Simulation summary

La<sub>2</sub>PtCu<sub>3</sub>As<sub>4</sub> (space group P-4m2) was studied in r²SCAN, where its maximum ρλ over the transport axes equals 54.9 ×10⁻¹⁶ Ω m².
Mg<sub>2</sub>IrP (space group Amm2) was studied in r²SCAN, where its maximum ρλ over the transport axes equals 22.0 ×10⁻¹⁶ Ω m².
Within r²SCAN, VIrB<sub>3</sub> (space group Cmcm) is found to have a maximum ρλ over the transport axes of 31.8 ×10⁻¹⁶ Ω m².
Ta4AuC2S (space group P-6m2) was studied in r²SCAN, where its maximum ρλ over the transport axes equals 39.9 ×10⁻¹⁶ Ω m².
Ti<sub>3</sub>PdAu (space group I4mm) was studied in r²SCAN, where its maximum ρλ over the transport axes equals 39.4 ×10⁻¹⁶ Ω m².
Within r2SCAN+rVV10, Ba<sub>6</sub>BiI<sub>5</sub> (space group C2/m) is found to have a maximum ρλ over the transport axes of 26.7 ×10⁻¹⁶ Ω m².
VNi<sub>4</sub>Pt<sub>3</sub> (space group I4/mmm) was studied in r²SCAN, where its maximum ρλ over the transport axes equals 14.5 ×10⁻¹⁶ Ω m² and its transport spin polarization equals -3 %.
MnCoSn (space group Pmmn) was studied in r²SCAN, where its maximum ρλ over the transport axes equals 88.7 ×10⁻¹⁶ Ω m².
Within r²SCAN, Ba2AlGe (space group Amm2) is found to have a maximum ρλ over the transport axes of 292 ×10⁻¹⁶ Ω m² and a transport spin polarization of 18 %.
Within r²SCAN, Re6P13 (space group R-3) is found to have a maximum ρλ over the transport axes of 167 ×10⁻¹⁶ Ω m².
ZrZnGe2 (space group P4/nmm) was studied in r²SCAN, where its maximum ρλ over the transport axes equals 105 ×10⁻¹⁶ Ω m².
Hf2Mn3Al (space group P63/mmc) was studied in r²SCAN, where its maximum ρλ over the transport axes equals 28.3 ×10⁻¹⁶ Ω m².
V3W4Mo4 (space group C2/m) was studied in r²SCAN, where its maximum ρλ over the transport axes equals 11.4 ×10⁻¹⁶ Ω m².
Pt<sub>2</sub>GaSn (space group Pnma) was studied in r²SCAN, where its maximum ρλ over the transport axes equals 15.9 ×10⁻¹⁶ Ω m².
Ca2MgPd4Ge3 (space group P-4m2) was studied in r²SCAN, where its maximum ρλ over the transport axes equals 21.5 ×10⁻¹⁶ Ω m².
Sr3Ag2Sn4 (space group C2/m) was studied in r²SCAN, where its maximum ρλ over the transport axes equals 46.6 ×10⁻¹⁶ Ω m².